Simulation summary

Calculations on TaW (Cmmm) (-3.6% biaxial strain in the (100) plane) with PBE (remark: without LO-TO splitting) yield a highest optical phonon frequency at Γ of 211 cm^-1.